Simulation summary

Mg10Ni9O21 [P-3c1] by r²SCAN+U -> K0 170 GPa
Fe2Pd(101) surface [I4/mmm] by r2SCAN -> E_surf 1.9 J m-2
Be3Sn2P4Se [I-4m2], temperature: 300, grain: 20 by Boltzmann equation in r²SCAN -> direction-averaged lattice contribution to the thermal conductivity at room temperature from Boltzmann transport theory at the r2SCAN level 33.86 W m-1 K-1, smallest principal value of the lattice thermal conductivity tensor at room temperature from the Boltzmann transport equation with r²SCAN 17.25 W m-1 K-1, ratio of κL in the most conductive direction to that in the least conductive at room temperature (Boltzmann transport, r²SCAN) 2.44, average phonon broadening relative to mode frequency at room temperature from the BTE with the r2SCAN functional 0.44 %, wave-like tunneling fraction of the lattice thermal conductivity at room temperature from the Boltzmann transport equation with r2SCAN 0.32 %, r2SCAN orientationally averaged lattice thermal conductivity κ_lat for 20 nm grains at room temperature 6.32 W m-1 K-1
F5Fe4O3 [Cmcm] by r²SCAN+U -> total magnetic moment per atom 0.1 Bohr magnetons per atom
GePbRb2 [C2] by r²SCAN+rVV10 -> formation energy -0.3 eV per atom
BeN2W [P6_3mc] by HSE06 -> calculated Eg^dir 2.05 eV, calculated band gap with SOC 1.80 eV, crystal density 10.47 g/cm^3, E_hull (compound itself excluded from the hull) -102 meV per atom
La2O2Te [P-3m1], temperature: 300 by Boltzmann equation in r²SCAN -> direction-averaged lattice contribution to the thermal conductivity at room temperature from Boltzmann transport theory at the r2SCAN level 8.02 W m-1 K-1, smallest principal value of the lattice thermal conductivity tensor at room temperature calculated with the r²SCAN functional 7.60 W m-1 K-1, ratio of κL in the most conductive direction to that in the least conductive at room temperature (Boltzmann transport, r²SCAN) 1.17, average phonon broadening relative to mode frequency at room temperature from the BTE with the r2SCAN functional 2.20 %, wave-like tunneling fraction of the lattice thermal conductivity at room temperature from the Boltzmann transport equation with r2SCAN 2.00 %
Al2Th [P6/mmm], spin-orbit: if heavy by the Boltzmann equation for a metal (on r²SCAN's electron-phonon coupling, with PBEsol's spin-orbit correction) -> resistivity due to phonon scattering at room temperature, calculated with the r2SCAN functional and any correction for spin-orbit interaction 24.87 μΩ-cm, phonon-limited resistivity at room temperature along the most conductive direction (r2SCAN, with any spin-orbit correction) 21.99 μΩ-cm, resistivity anisotropy ρ_max/ρ_min (r2SCAN, with any spin-orbit correction) 1.53, electron λ_mfp (300 K, r2SCAN, any SOC correction applied) 31.9 nm, r2SCAN Drude scattering time τ of electrons at room temperature, including any SOC correction 60.7 fs, ρ(300 K) for 8 nm × 8 nm wire (r2SCAN, SOC-corrected where applicable) 91.3 μΩ-cm
GeNbRh(111) surface [F-43m] by r2SCAN (remark: may be polar) -> E_surf 2.2 J m-2
Hf(CN2)2 [Fddd] by r²SCAN+rVV10 -> K0 169 GPa
ordered BeGe0.5Si0.5N2 [I-4] by r²SCAN+rVV10 -> total magnetic moment per atom 0.0 Bohr magnetons per atom
K2Mg3Te4 [P1] by r²SCAN+rVV10 -> calculated Eg^dir 2.96 eV